Computed values

Q: What does r²SCAN with HSE06 band edges give for interstitial As in InAl7N8 (space group Cm) (an ordered alloy) (remark: a lower state may be missing; the guest may have taken a host atom's site; an unsure finite-size correction; the host's gap may be too narrow)?
A: The transition level above valence band (+5/+3) is 1.31 eV and the transition level below conduction band (+5/+3) is 3.22 eV.

Q: What does rev-vdW-DF2 give for Sn at the Se site of monolayer SnSe in its puckered, phosphorene-type phase (free-standing) (remark: an unsure charge correction; such values missed their lab check)?
A: The transition level above valence band (+2/0) is 0.10 eV, the transition level below conduction band (+2/0) is 0.91 eV and the transition level relative to the vacuum level (+2/0) is -4.43 eV.

Q: What does HSE06 give for Si-site Pt in alpha-quartz silicon dioxide (space group #154) (net spin 1 μB at charge +1 and 2 μB at charge 0) (remark: the spin is unsure)?
A: The transition level above valence band (+1/0) is 1.44 eV and the transition level below conduction band (+1/0) is 6.38 eV.

Task: estimate the DD-RSH-CAM result for Si-site Pt in ordered Ge0.25Si0.75 (space group #115) (an ordered alloy, on the 1c site with 4 Si neighbours at a mean 2.36 Å) (remark: spin-orbit coupling matters here, and is left out; less sure for a partly filled d or f shell; this method missed its lab check).
Answer: transition level above valence band (+1/0) 0.22 eV, transition level below conduction band (+1/0) 0.68 eV, transition level above valence band (0/-1) 0.69 eV and transition level below conduction band (0/-1) 0.21 eV